First-principles data

bare alpha-Al$_2$O$_3$ (1$\bar{1}$02), C atom (bonded to 2 C and N) of intact adsorbed aniline, adsorption density 0.82 nm⁻² | r2SCAN ΔSCF on r2SCAN+rVV10 geometries | core-level C 1s binding energy (from the vacuum level of the adsorbate-free surface, calibrated to one measured line) 291.54 eV
OH-terminated m-HfO$_2$($\bar{1}$11) (terminal OH: 2.3 nm⁻², bridging OH: 2.3 nm⁻²), C atom (in C9H17N2Zr; bonded to H, 2 C and Zr; one of 5 alike) of the adsorbed product of the step O-H* + ZrCp(NMe2)3 → O-Zr(C5H5)(NMe2)2* + HNMe2, adsorption density 0.76 nm⁻² | HSE06 ΔSCF on r2SCAN+rVV10 geometries (remark: its lab check passed, but had no case like this; the product may have lower forms) | core-level C 1s binding energy (from the vacuum level of the adsorbate-free surface, calibrated to one measured line) 289.74 eV
chlorine-terminated (101) surface of α-cristobalite SiO$_2$ with 4.9 Cl atoms/nm², C atom (in CH3; bonded to 3 H, and to Si of the surface) of reacted AlMe3 (split into C2H6AlCl (with Cl from the slab, with no bond to the surface) and CH3 (on Si)), adsorption density 0.61 nm⁻² | r2SCAN ΔSCF on r2SCAN+rVV10 geometries (remark: its lab check passed, but had no case like this; other products may be lower) | core-level C 1s binding energy (from the vacuum level of the adsorbate-free surface, calibrated to one measured line) 289.68 eV
clean β-Si$_3$N$_4$(10$\bar{1}$0) slab, C atom (in C6H17HfN3; bonded to 2 H and N, and to N of the surface) of reacted Hf(NMe2)4 (split into C6H17HfN3 (on N and Si), H (on N) and C2H6N (on Si)), adsorption density 0.76 nm⁻² | HSE06 ΔSCF on r2SCAN+rVV10 geometries (remark: its lab check passed, but had no case like this; other products may be lower) | core-level C 1s binding energy (from the vacuum level of the adsorbate-free surface, calibrated to one measured line) 292.43 eV
hydroxylated monoclinic ZrO2(-111), with 4.5 bridging OH per nm², C atom (bonded to 2 H, N and C; one of 4 alike) of intact adsorbed Hf(NEtMe)4, coverage 0.75 per nm² | PBEsol ΔSCF on r2SCAN+rVV10 geometries (remark: its lab check passed, but had no case like this; at best metastable, as a reacted form is lower; a bond of the surface opens) | core-level C 1s binding energy (from the vacuum level of the adsorbate-free surface, calibrated to one measured line) 289.68 eV